Simulation summary

gaseous BMe3(OMe2) (name: (dimethyl ether)trimethylboron) was studied in ωB97M-V//ωB97X-D3(BJ), where its C 2p contribution to the orbital from which the electron is removed in vertical ionisation equals 59 %, its B 2p contribution to the orbital from which the electron is removed in vertical ionisation equals 15 %, its H 1s contribution to the orbital from which the electron is removed in vertical ionisation equals 14 %, its O 2p contribution to the orbital from which the electron is removed in vertical ionisation equals 7 % and its r.m.s. radius of the orbital that loses an electron on vertical ionisation equals 1.8 Å.